Calculated properties

vdW-DF-cx run on trigonal SSb2 in #164 finished: V/N = 26.4 Å³ per atom
DFT (r2SCAN) run on Cu2CdGeTe2S2 in C2 finished: density = 5.50 g/cc, formation energy with respect to competing phases = 42 meV atom⁻¹, atomization energy per atom = 3.24 eV atom⁻¹
DFT (r2SCAN) run on tetragonal CrO6PdTi in #102 finished: V/N = 10.2 Å³ per atom
r²SCAN+rVV10 run on monoclinic BiS6Sb3 in #11 finished: net spin moment = 0.00 μ_B/atom
hybrid DFT (HSE06) run on trigonal GeSiTe3 in #162 finished: calculated VBM–CBM gap = 0.00 eV
DFT (r2SCAN) run on fcc Ni, no spin finished: formation enthalpy = 0.12 eV atom⁻¹
hybrid DFT (HSE06) run on orthorhombic F5GaMg in #20 finished: calculated direct gap Eg^dir = 8.44 eV, calculated band gap including spin-orbit coupling = 8.33 eV
DFT (r2SCAN) run on Ca7Hf(BO3)6 in R-3 finished: modulus of rigidity (G) = 36 GPa, tensile modulus = 97 GPa